According to r²SCAN+rVV10, a neutral silicon monovacancy (V<sub>Si</sub>) (4-fold site) in orthorhombic SnGe<sub>2</sub>Si<sub>3</sub>N<sub>8</sub> in Imm2, #44 (28-atom cell, μ<sub>i</sub> = μ<sub>i</sub>(pure element)) (remark: doubtful: it includes the strain energy of another functional's geometry) has a formation energy of 8.52 eV. According to DFT-LDA, a neutral aluminum monovacancy (V<sub>Al</sub>) in orthorhombic aluminum phosphate in Cmcm, #63 (48-atom cell, μ<sub>i</sub> = μ<sub>i</sub>(pure element)) (remark: doubtful: it includes the strain energy of another functional's geometry) has a formation energy of 12.48 eV. At the HSE level, a neutral selenium monovacancy (V<sub>Se</sub>) (3-fold site) in monoclinic Ga<sub>2</sub>SSe<sub>2</sub> in Cm, #8 (30-atom cell, μ<sub>i</sub> = μ<sub>i</sub>(pure element)) (remark: doubtful: it includes the strain energy of another functional's geometry) shows a formation energy of 3.13 eV. At the r²SCAN+rVV10 level, a neutral sulfur-on-tellurium antisite (S<sub>Te</sub>) (site 1 of 6) in triclinic Cd<sub>5</sub>Zn<sub>2</sub>STe<sub>6</sub> in P1, #1 (28-atom cell, μ<sub>i</sub> = μ<sub>i</sub>(pure element)) (remark: doubtful: it includes the strain energy of another functional's geometry) shows a formation energy of -0.50 eV. According to r²SCAN, a neutral nickel-on-copper antisite (Ni<sub>Cu</sub>) in orthorhombic Ni<sub>5</sub>CuGe<sub>2</sub> in Pbam, #55 (32-atom cell, μ<sub>i</sub> = μ<sub>i</sub>(pure element)) has a formation energy of -0.40 eV. According to AM05, a neutral titanium monovacancy (V<sub>Ti</sub>) in monoclinic MgLu<sub>2</sub>TiO<sub>6</sub> in P2<sub>1</sub>/c, #14 (40-atom cell, μ<sub>i</sub> = μ<sub>i</sub>(pure element)) (remark: doubtful: it includes the strain energy of another functional's geometry) has a formation energy of 15.49 eV. At the HSE level, a neutral N-on-As antisite in Ga3AlN3As in Cm (32-atom cell, from the pure elements) (remark: doubtful: it includes the strain energy of another functional's geometry) shows a formation energy of -2.05 eV. At the GGA-PBEsol level, a neutral N interstitial in TiV3C2P2 in P3m1 (32-atom cell, from the pure elements) shows a formation energy of 2.03 eV. According to r²SCAN+D3(BJ), a neutral germanium-on-hafnium antisite (Ge<sub>Hf</sub>) in monoclinic Hf<sub>2</sub>SnGeO<sub>8</sub> in P2/m, #10 (24-atom cell, μ<sub>i</sub> = μ<sub>i</sub>(pure element)) has a formation energy of 6.32 eV. At the PET-MAD-S 1.6 (machine-learned potential) level, a neutral Cu-on-Pt antisite (next to 2 Cu and 10 Pt) in Pt3Cu in Cmmm (32-atom cell, Pt-rich) shows a formation energy of 0.60 eV. At the optB88-vdW level, a neutral rhodium-on-sodium antisite (Rh<sub>Na</sub>) (site 2 of 2) in rhombohedral Na<sub>2</sub>LiRhCl<sub>6</sub> in R3, #146 (30-atom cell, μ<sub>i</sub> = μ<sub>i</sub>(pure element)) (remark: doubtful: it includes the strain energy of another functional's geometry) shows a formation energy of 4.63 eV. According to GGA-PBEsol, a neutral phosphorus-on-aluminum antisite (P<sub>Al</sub>) (site 2 of 2) in monoclinic In<sub>2</sub>AlP<sub>3</sub> in Pm, #6 (24-atom cell, μ<sub>i</sub> = μ<sub>i</sub>(pure element)) has a formation energy of 2.73 eV. According to BLYP, neutral interstitial nitrogen (N<sub>i</sub>) in orthorhombic Sr<sub>3</sub>VN<sub>3</sub> in Cmcm, #63 (28-atom cell, μ<sub>i</sub> = μ<sub>i</sub>(pure element)) (remark: doubtful: it includes the strain energy of another functional's geometry) has a formation energy of -0.14 eV. At the HSE level, a neutral tungsten-on-aluminum antisite (W<sub>Al</sub>) in hexagonal Nb<sub>2</sub>WAlC<sub>2</sub> in P6<sub>3</sub>mc, #186 (48-atom cell, μ<sub>i</sub> = μ<sub>i</sub>(pure element)) (remark: doubtful: it includes the strain energy of another functional's geometry) shows a formation energy of 1.98 eV. At the PET-OMAD-S (machine-learned potential) level, a neutral Ge vacancy (site 4 of 7) in Ge7Si4C in Cm (36-atom cell, from the pure elements) shows a formation energy of 2.99 eV. At the TM level, a neutral Ru-on-Ta antisite in TaRu2Fe in Fm-3m (32-atom cell, from the pure elements) (remark: doubtful: it includes the strain energy of another functional's geometry) shows a formation energy of 2.43 eV. According to DFT-LDA, a neutral F vacancy (next to 1 V) in Rb2VF4 in I4/mmm (28-atom cell, from the pure elements) (remark: doubtful: it includes the strain energy of another functional's geometry) has a formation energy of 6.69 eV. According to GGA-PBEsol, a neutral aluminum monovacancy (V<sub>Al</sub>) in trigonal Sc<sub>3</sub>InAl<sub>2</sub>N<sub>6</sub> in P-3m1, #164 (48-atom cell, μ<sub>i</sub> = μ<sub>i</sub>(pure element)) (remark: doubtful) has a formation energy of 7.91 eV. According to GGA-PBEsol, a neutral Al vacancy (site 1 of 4) in Ni2CuAl4 in R3m (28-atom cell, from the pure elements) has a formation energy of 1.72 eV. According to vdW-DF3-opt2, a neutral Na vacancy in RbNa2Au3Bi2 in R-3m (32-atom cell, from the pure elements) (remark: doubtful) has a formation energy of 1.09 eV. According to BEEF-vdW, a neutral arsenic monovacancy (V<sub>As</sub>) (next to 4 In) in trigonal In<sub>5</sub>AlN<sub>4</sub>As<sub>2</sub> in P3m1, #156 (36-atom cell, μ<sub>i</sub> = μ<sub>i</sub>(pure element)) (remark: doubtful: it includes the strain energy of another functional's geometry) has a formation energy of -1.72 eV. At the HSE level, a neutral strontium monovacancy (V<sub>Sr</sub>) (site 1 of 2) in trigonal Sr<sub>3</sub>TaTi<sub>2</sub>O<sub>9</sub> in P-3m1, #164 (30-atom cell, μ<sub>i</sub> = μ<sub>i</sub>(pure element)) (remark: doubtful: it includes the strain energy of another functional's geometry) shows a formation energy of 2.88 eV. At the rev-vdW-DF2 level, a neutral tellurium-on-selenium antisite (Te<sub>Se</sub>) (site 3 of 8) in trigonal Hf<sub>4</sub>ZrSe<sub>8</sub>Te<sub>2</sub> in P3m1, #156 (45-atom cell, μ<sub>i</sub> = μ<sub>i</sub>(pure element)) (remark: doubtful: it includes the strain energy of another functional's geometry) shows a formation energy of 0.79 eV. At the GGA-PBEsol level, a neutral Ga-on-Ge antisite in GaGe2Sb in I-42d (32-atom cell, from the pure elements) shows a formation energy of 0.03 eV. At the PBEsol+D3(BJ) level, neutral interstitial phosphorus (P<sub>i</sub>) in monoclinic In<sub>5</sub>N<sub>2</sub>P<sub>3</sub> in Cm, #8 (30-atom cell, μ<sub>i</sub> = μ<sub>i</sub>(pure element)) (remark: doubtful: it includes the strain energy of another functional's geometry) shows a formation energy of 1.89 eV. At the HSE level, a neutral strontium monovacancy (V<sub>Sr</sub>) in tetragonal Sr<sub>2</sub>PtZn<sub>3</sub>Ga<sub>4</sub> in P-4m2, #115 (30-atom cell, μ<sub>i</sub> = μ<sub>i</sub>(pure element)) (remark: doubtful: it includes the strain energy of another functional's geometry) shows a formation energy of 3.17 eV. According to r²SCAN, a neutral Al vacancy (site 2 of 3) in Ga2Al3BAs6 in Pm (24-atom cell, from the pure elements) has a formation energy of 3.69 eV. According to r²SCAN, neutral interstitial cesium (Cs<sub>i</sub>) in tetragonal Cs<sub>2</sub>SnCl<sub>4</sub>Br<sub>2</sub> in I4/mmm, #139 (36-atom cell, μ<sub>i</sub> = μ<sub>i</sub>(pure element)) has a formation energy of -0.51 eV. At the HSE level, a neutral carbon-on-nitrogen antisite (C<sub>N</sub>) in tetragonal TiNb<sub>3</sub>C<sub>2</sub>N<sub>2</sub> in I4/mmm, #139 (32-atom cell, μ<sub>i</sub> = μ<sub>i</sub>(pure element)) (remark: doubtful: it includes the strain energy of another functional's geometry) shows a formation energy of 0.76 eV. According to PET-OMAD-S (machine-learned potential), a neutral indium-on-aluminum antisite (In<sub>Al</sub>) (site 2 of 5) in monoclinic InAl<sub>7</sub>PAs<sub>7</sub> in Cm, #8 (32-atom cell, μ<sub>i</sub> = μ<sub>i</sub>(pure element)) has a formation energy of 0.63 eV. At the PET-OMat-S (machine-learned potential) level, a neutral titanium-on-niobium antisite (Ti<sub>Nb</sub>) in cubic TiNbF<sub>6</sub> in Fm-3m, #225 (32-atom cell, μ<sub>i</sub> = μ<sub>i</sub>(pure element)) shows a formation energy of -2.71 eV. At the r²SCAN+D3(BJ) level, a neutral antimony monovacancy (V<sub>Sb</sub>) in tetragonal FrNa<sub>2</sub>SbS<sub>4</sub> in I-42m, #121 (32-atom cell, μ<sub>i</sub> = μ<sub>i</sub>(pure element)) shows a formation energy of 4.63 eV.